Calculated properties

Task: estimate the HSE06 on r2SCAN geometries result for an O atom (bonded to 2 In and 1 Zn; to 1 In and 2 Zn without the defect; 2.58 Å from the defect) at an O vacancy holding two H (charge 0; as two H on metals; the missing O was bonded to 2 Ga and 1 Zn; nearest metals Zn at 1.7 Å, Ga at 2.0 Å, Ga at 2.7 Å, Zn at 2.8 Å and Zn at 3.5 Å) in low-density amorphous InGaZnO$_{4}$ (5.24 g/cm³) (remark: such values missed their lab check; a learned potential made the glass; includes a lasting rearrangement of the glass).
Answer: quadrupole coupling C_Q of ¹⁷O 4.10 MHz